A surface Si atom (bonded to H and 3 Si, and to B of the adsorbate; 0.1 Å below the adsorbate-free surface's top heavy atom) beside intact adsorbed BH3 on hydrogen-passivated Si(100)-2×1 surface with a single H on every dimer atom (surface concentration Γ = 0.85 nm⁻²) was studied in HSE06 ΔSCF on r2SCAN+rVV10 geometries (remark: its lab check passed, but had no case like this), where its core-level Si 2p3/2 binding energy (from the vacuum level of the adsorbate-free surface, calibrated to one measured line) equals 104.92 eV and its core-level Si 2p3/2 binding-energy shift (relative to the substrate's own line) equals 1.00 eV.
Within PBEsol ΔSCF on r2SCAN+rVV10 geometries, a surface Si atom (bonded to O and 2 C, and to Cl of the adsorbate; 1.3 Å below the adsorbate-free surface's top heavy atom) beside reacted Cl2 (split into CH3Cl (with CH3 from the slab, with no bond to the surface) and Cl (on Si)) on α-cristobalite SiO2(101) slab terminated by 2.4 Me3SiO and 2.4 OH groups per nm² of surface (surface concentration Γ = 0.61 nm⁻²) (remark: its lab check passed, but had no case like this; one of several forms of this termination; other products may be lower) is found to have a core-level Si 2p3/2 binding energy (from the vacuum level of the adsorbate-free surface, calibrated to one measured line) of 106.47 eV and a core-level Si 2p3/2 binding-energy shift (relative to the substrate's own line) of -1.11 eV.